{"formula": "ordered CdTe0.25Se0.75", "sg": "P-43m", "xc": "BLYP", "remark": "doubtful: it includes the strain energy of another functional's geometry", "energy relative to the composition-weighted average of CdTe and CdSe in their F-43m forms [meV atom⁻¹]": 11.22}